the iridium niobium telluride IrNb3Te6 in P6322 was studied in DFT (r2SCAN), where its electrons per atom (filled shells, Ir 5d) equals 8.1, its band centre from the Fermi level (filled shells, Ir 5d) equals -3.36 eV, its electrons per atom (filled shells, Nb 4d) equals 4.4, its band centre from the Fermi level (filled shells, Nb 4d) equals -2.61 eV, its electrons per atom (filled shells, Te 5s) equals 1.7 and its band centre from the Fermi level (filled shells, Te 5s) equals -12.16 eV.
Within DFT (r2SCAN), the silver iron tin selenide Ag2FeSn3Se8 in R-3m is found to have a states at the Fermi level per eV per atom of its element (Ag 4d) of 0.006, a states at the Fermi level per eV per atom of its element (Fe 3d) of 0.81, a states at the Fermi level per eV per atom of its element (Sn 5s) of 0.025, a states at the Fermi level per eV per atom of its element (Sn 5p) of 0.009 and a states at the Fermi level per eV per atom of its element (Se 4p) of 0.023.
Sc6InAl5 intermetallic in Immm was studied in DFT (r2SCAN), where its absorption of a small sphere in water (400 to 700 nm) equals 15 μm²/μm³ and its absorption of a small sphere in water (700 to 1350 nm) equals 3.0 μm²/μm³.
the magnesium tin antimonide MgSnSb in P21/m was studied in hybrid DFT (HSE06), where its calculated band gap equals 0.00 eV.
Sr6Pd5O15 in C2 was studied in DFT (r2SCAN), where its elastic constant (C44) equals 47.1 GPa, its elastic constant (C55) equals 58.3 GPa, its elastic constant (C66) equals 20.2 GPa, its elastic constant (C15) equals -25.6 GPa, its elastic constant (C25) equals -7.7 GPa and its elastic constant (C35) equals -1.3 GPa.
Hf3FeAl12 intermetallic in P4/mmm was studied in DFT (r2SCAN), where its mean Bader charge (Hf) equals 0.67 e, its mean Bader charge (Fe) equals -1.10 e and its mean Bader charge (Al) equals -0.08 e.
Within DFT (r2SCAN), the copper iridium oxide CuIr2O6 in P321 is found to have a nearest neighbours (Cu–O) of 1.95 Å and a nearest neighbours (Ir–O) of 1.95 Å.
Within DFT (r2SCAN), the strontium aluminum silicide Sr3Al2Si4 in C2/m is found to have an interband ε2 (3 eV) of 11 and an interband ε2 (5 eV) of 6.9.